Simulation summary

| crystal | symmetry | case | functional | result |
|---|---|---|---|---|
| monoclinic CdFeTe₃O₈ | C2 | - | PBE+U | cell parameter a 13.19 Å; b 5.565 Å; c lattice constant 12.16 Å; angle between the a and c axes of the conventional cell 96.70 degrees |
| monoclinic W₃TaSi₅ | Cm | - | r²SCAN | cell parameter a 8.825 Å; b 3.278 Å; c lattice constant 9.348 Å; density 11.14 g cm⁻³; average distance from each atom to its closest neighbor 2.544 Å; angle between the a and c axes of the conventional cell 105.8 degrees |
| hexagonal Mg₁₀CdPb | P6̄2m | - | PBEsol | cell parameter a 5.512 Å; c lattice constant 10.28 Å; density 3.455 g cm⁻³; average distance from each atom to its closest neighbor 3.126 Å |
| monoclinic Ti₈Si₅Ge₃ | Cm | at a pressure of 4 GPa | PBE | cell parameter a 9.852 Å; b 7.776 Å; c lattice constant 6.581 Å; density 5.111 g cm⁻³; average distance from each atom to its closest neighbor 2.514 Å; shortest Ti nearest-neighbour distance 2.489 Å |
| tetragonal MnNi₃ | P4/mmm | - | PBE | cell parameter a 2.513 Å; c lattice constant 7.085 Å; density 8.575 g cm⁻³; average distance from each atom to its closest neighbor 2.503 Å; shortest Ni nearest-neighbour distance 2.500 Å; d_max from Ni to its first coordination shell 2.518 Å |
| orthorhombic PbSnSSe | Amm2 | uniaxially strained by -2% along [100] | r2SCAN+rVV10 | cell parameter a 4.165 Å; b 4.243 Å; c lattice constant 11.81 Å; density 6.951 g cm⁻³; average distance from each atom to its closest neighbor 2.701 Å; shortest Se nearest-neighbour distance 2.650 Å |
| TiSi2O6 | C2 | -2% uniaxial strain along [010] | r²SCAN | cell parameter a 9.347 Å; b 4.814 Å; c lattice constant 5.628 Å; density 2.624 g cm⁻³; average distance from each atom to its closest neighbor 1.640 Å; shortest Ti nearest-neighbour distance 1.807 Å |
| orthorhombic Ga₄Sb₃As | Amm2 | at a pressure of 1.5 GPa | r²SCAN | cell parameter a 4.227 Å; b 8.449 Å; c lattice constant 11.93 Å; density 5.604 g cm⁻³; average distance from each atom to its closest neighbor 2.541 Å; average of the 4 shortest interatomic distances from the Sb site 2.615 Å |
| monoclinic BaCuCrF₇ | C2 | - | PBE+U | cell parameter a 10.77 Å; b 9.987 Å; c lattice constant 5.817 Å; angle between the a and c axes of the conventional cell 118.2 degrees |
| cubic CoAl₃ | Pm3̄m | uniaxially strained by -3% along [111] | PBEsol | cell parameter a 3.744 Å; density 4.430 g cm⁻³; average distance from each atom to its closest neighbor 2.614 Å; shortest Co nearest-neighbour distance 2.614 Å; d_max from Co to its first coordination shell 2.681 Å |
| hexagonal LaRu₃SiSb | P6̄m2 | - | PBEsol | cell parameter a 5.743 Å; c lattice constant 3.794 Å; density 9.069 g cm⁻³; average distance from each atom to its closest neighbor 2.620 Å; shortest Si nearest-neighbour distance 2.455 Å; d_max from Si to its first coordination shell 2.455 Å |
| tetragonal MoGeSi | P4/mmm | - | PBEsol | cell parameter a 3.242 Å; c lattice constant 8.000 Å; density 7.767 g cm⁻³; average distance from each atom to its closest neighbor 2.616 Å; shortest Si nearest-neighbour distance 2.555 Å; d_max from Si to its first coordination shell 2.722 Å |
| hexagonal FeCoSn₂ | P6/mmm | (0001) in-plane biaxial strain of +3.6% | PBE | cell parameter a 5.476 Å; c lattice constant 8.566 Å; density 7.886 g cm⁻³; average distance from each atom to its closest neighbor 2.656 Å; shortest Fe nearest-neighbour distance 2.717 Å; d_max from Fe to its first coordination shell 2.738 Å |
| Ba3TiO5 | I4/mcm | +0.5% biaxial strain in the (110) plane | PBE | cell parameter a 7.426 Å; c lattice constant 12.04 Å; density 5.400 g cm⁻³; average distance from each atom to its closest neighbor 2.247 Å; shortest O nearest-neighbour distance 1.827 Å; d_max from O to its first coordination shell 3.010 Å |
| LiLaMo2O8 | I-4 | at 4 GPa | PBEsol | cell parameter a 5.197 Å; c lattice constant 11.05 Å; density 5.184 g cm⁻³; average distance from each atom to its closest neighbor 1.879 Å |
| orthorhombic AlBN₂ | Pmc2₁ | uniaxially strained by +2% along [100] | PBEsol | cell parameter a 2.873 Å; b 4.999 Å; c lattice constant 4.541 Å; density 3.351 g cm⁻³; average distance from each atom to its closest neighbor 1.663 Å; shortest Al nearest-neighbour distance 1.850 Å |